We ran r2SCAN+rVV10 on PaIn2I4Cl2 in C2/m, #12 and found that its formation energy is -1.1 eV atom⁻¹.
When Ti6CSb2 in I4/mmm, #139 is calculated with DFT (r2SCAN), the D(EF) is 0.64 per eV per atom.
When lanthanum bismuth antimonide (La8Bi3Sb3) in C2, #5 is calculated with r2SCAN+rVV10, the μ0M is 0.087 T and the DOS spin polarization at EF is -18 %.
We ran DFT (r2SCAN) on TiCo4Ir in F-43m and found that its Re(ε) at 633 nm is -1.6 and its imaginary part of the dielectric function at 633 nm is 26.
When the Sr-Pd-Zn-In compound Sr2Pd4Zn3In in P-4m2, #115 is calculated with DFT (r2SCAN), the D(EF) is 0.38 per eV per atom.
We ran DFT (r2SCAN) on NbVCo2Ge2 in Pm and found that its second-order elastic constant C46 is -0.4 GPa.
When the Zr-Ga-Al compound Zr2GaAl3 in R-3m, #166 is calculated with DFT (r2SCAN), the mean atoms-in-molecules (AIM) basin volume for Zr is 17.4 Å³, the mean atoms-in-molecules (AIM) basin volume for Ga is 22.7 Å³ and the mean atoms-in-molecules (AIM) basin volume for Al is 15.6 Å³.
We ran r2SCAN+rVV10 on C4H6Ag2Mo4N6O13 in P-1 and found that its K0 is 38 GPa.
When BaCoF5 in P212121 is calculated with r2SCAN+U, the largest on-site spin moment (sphere-integrated) is 3.09 μ_B, the average spin splitting in the highest 1 eV of occupied states is 0.010 eV, the mean spin-splitting energy over the first 1 eV of the unoccupied bands is 0.002 eV and the stabilization energy of the best altermagnetic state over the best competing magnetic state is 0.0 meV per magnetic atom.
We ran r2SCAN+rVV10 on CrS2 in R3m and found that its bulk-to-shear modulus ratio is 1.37, its speed of sound (longitudinal) is 4.62 km/s, its shear sound velocity is 2.81 km/s, its average elastic wave velocity vm is 3.11 km/s, its TD is 361 K and its theoretical minimum κL is 0.87 W/m·K.
We ran DFT (r2SCAN) on chromium iron germanide (CrFeGe2) in P2_1, #4 and found that its normalized volume derivative of the magnetic moment, (V/M)(dM/dV) is 0.73 and its inverse volume compressibility is 148 GPa.
We ran r2SCAN+rVV10 on C5H11Cl2O3V in P-1, #2 and found that its oxygen 2p occupation number per atom is 4.5, its occupied O 2p band centre relative to the VBM is -3.09 eV, its chlorine 3p occupation number per atom is 5.4 and its occupied Cl 3p band centre relative to the VBM is -1.82 eV.
We ran r2SCAN+rVV10 on strontium indium selenide (Sr2InSe4) in P-1, #2 and found that its minimum Se–Se interatomic distance is 2.40 Å, its distance between the nearest indium and selenium atoms is 2.52 Å and its distance between the nearest strontium and selenium atoms is 3.04 Å.
We ran r2SCAN+rVV10 on Ca2GaSbSe5 in Cmc21 and found that its modulus of rigidity is 24.8 GPa, its E-modulus is 63.6 GPa, its Poisson's ratio is 0.28, its mass per unit volume is 4.94 g/cm^3, its inverse volume compressibility is 48.8 GPa and its Ranganathan–Ostoja-Starzewski anisotropy index is 0.56.
We ran DFT (r2SCAN) on the Ba-Ga-Al compound BaGa3Al4 in P4/mmm, #123 (remark: metallic, and in good metals electrons carry most of the heat) and found that its electronic thermal conductivity from the Wiedemann–Franz law at 300 K is 41 W/m·K, its bulk-to-shear modulus ratio is 1.29, its speed of sound (longitudinal) is 5.28 km/s, its shear sound velocity is 3.26 km/s, its average elastic wave velocity vm is 3.60 km/s, its TD is 388 K and its theoretical minimum κL is 0.86 W/m·K.
When C12H24MgO2 in P-1, #2 is calculated with r2SCAN+rVV10, the second-order elastic constant C44 is 6.3 GPa, the second-order elastic constant C55 is 8.2 GPa, the second-order elastic constant C66 is 7.6 GPa, the second-order elastic constant C14 is 0.2 GPa, the second-order elastic constant C15 is 2.3 GPa and the second-order elastic constant C16 is -1.1 GPa.
We ran r2SCAN+rVV10 on cesium lanthanum copper chloride (CsLaCuCl5) in C2/c, #15 and found that its mean atoms-in-molecules (AIM) basin volume for Cs is 38.9 Å³, its mean atoms-in-molecules (AIM) basin volume for La is 20.9 Å³, its mean atoms-in-molecules (AIM) basin volume for Cu is 15.5 Å³ and its mean atoms-in-molecules (AIM) basin volume for Cl is 34.9 Å³.
When cesium strontium tantalum oxide (CsSr2TaO5) in Immm, #71 is calculated with DFT (r2SCAN), the principal component of the electric field gradient at the cesium site is 20.8 ×10²¹ V/m², the asymmetry parameter η of the Cs EFG tensor is 0.41, the absolute value of eQV_zz/h at the cesium nucleus is 1.73 MHz, the highest-frequency Cs NQR line is 0.364 MHz, the principal component of the electric field gradient at the strontium site is 5.12 ×10²¹ V/m² and the asymmetry parameter η of the Sr EFG tensor is 0.19.
When nickel palladium selenide (NiPd4Se8) in R-3m, #166 is calculated with DFT (r2SCAN), the maximum ρλ over the transport axes is 65.6 ×10⁻¹⁶ Ω m² and the spin polarization of the current is 25 %.
When hafnium niobium boride (Hf3Nb2B6) in Cmmm, #65 is calculated with DFT (r2SCAN), the interband contribution to ε2 at 0.5 eV is 41, the interband contribution to ε2 at 0.75 eV is 20, the interband contribution to ε2 at 1 eV is 17, the interband contribution to ε2 at 1.25 eV is 19, the interband contribution to ε2 at 1.5 eV is 19 and the interband contribution to ε2 at 2 eV is 15.
When NpSe2BrCl in P-1, #2 is calculated with r2SCAN+rVV10, the effective mass of electrons is 8.70 m_0.
We ran DFT (r2SCAN) on thorium plutonium nitride (Th2PuN5) in C2/c, #15 and found that its me*[001] is 1.7 m_0 and its effective electron mass in the b direction is 5.0 m_0.
We ran DFT (r2SCAN) on cobalt protactinium uranium sulfide (CoPaUS4) in P-1, #2 and found that its cobalt 3d occupation number per atom is 7.7, its occupied Co 3d band centre relative to the VBM is -2.40 eV, its protactinium 6d occupation number per atom is 2.6, its protactinium 5f occupation number per atom is 1.8, its occupied Pa 5f band centre relative to the VBM is -1.65 eV and its uranium 6d occupation number per atom is 2.2.
When ScMg2Ge in P4/mmm is calculated with DFT (r2SCAN), the scandium 3d occupation number per atom is 2.2, the occupied Sc 3d band centre relative to EF is -1.80 eV, the germanium 4s occupation number per atom is 1.6, the occupied Ge 4s band centre relative to EF is -8.87 eV, the germanium 4p occupation number per atom is 3.9 and the occupied Ge 4p band centre relative to EF is -2.92 eV.
When Ga2BaGeS6 in P1, #1 is calculated with DFT (r2SCAN), the VB1–VB2 splitting is 0.11 eV.
When lanthanum rhodium silicide (LaRhSi2) in R-3m, #166 is calculated with DFT (r2SCAN), the principal component of the electric field gradient at the lanthanum site is 1.27 ×10²¹ V/m², the asymmetry parameter η of the La EFG tensor is 0.01, the absolute value of eQV_zz/h at the lanthanum nucleus is 6.34 MHz, the highest-frequency La NQR line is 1.36 MHz, the principal component of the electric field gradient at the rhodium site is 4.64 ×10²¹ V/m² and the asymmetry parameter η of the Rh EFG tensor is 0.01.
When erbium rhenium boride (Er2ReB6) in Pbam, #55 is calculated with DFT (r2SCAN), the average Bader charge of Er is 1.64 e, the average Bader charge of Re is 0.24 e and the average Bader charge of B is -0.59 e.
We ran DFT (r2SCAN) on AsAtO5 in Cc, #9 and found that its principal component of the electric field gradient at the arsenic site is -1.81 ×10²¹ V/m², its asymmetry parameter η of the As EFG tensor is 0.24, its absolute value of eQV_zz/h at the arsenic nucleus is 13.6 MHz, its highest-frequency As NQR line is 6.87 MHz, its principal component of the electric field gradient at the astatine site is -115 ×10²¹ V/m² and its asymmetry parameter η of the At EFG tensor is 0.17.
We ran hybrid DFT (HSE06) on alpha-Hg2MoO4 in C2/c and found that its calculated smallest direct band-gap energy Eg,dir is 2.57 eV, its calculated band gap with SOC is 2.46 eV and its calculated minimum direct band gap with spin-orbit coupling is 2.55 eV.
We ran r2SCAN+rVV10 on C10H13NO5 in P-1, #2 and found that its formation energy is -0.5 eV atom⁻¹.
We ran DFT (r2SCAN) on SrCa2Mg2 in P21/m and found that its K0 is 22 GPa.
We ran DFT (r2SCAN) on the 121Sb Mössbauer parameters of Ni9Ge2Sb in P4/mmm, #123 and found that its chemical isomer shift of antimony with respect to InSb is 2.87 mm/s, its nuclear quadrupole coupling constant of antimony is -1.42 mm/s, its principal component of the electric field gradient at the antimony site is 3.25 ×10²¹ V/m² and its asymmetry parameter η of the Sb EFG tensor is 0.00.